Calculated properties

When an In atom (bonded to 5 O at 2.09 to 2.13 Å) in InGaZnO₄ in a low-density amorphous state at 5.53 g/cm³ (defect-free, quenched sample 2) is calculated with HSE06 on r2SCAN geometries (remark: such values missed their lab check, which had only other elements; a learned potential made the glass), the ¹¹⁵In quadrupolar coupling constant C_Q is 208 MHz.